Computed values

crystal, space group, case, method, work function [eV]
CsCu4S3 (cesium copper sulfide), #123, (101) surface plane, r2SCAN+rVV10, 3.7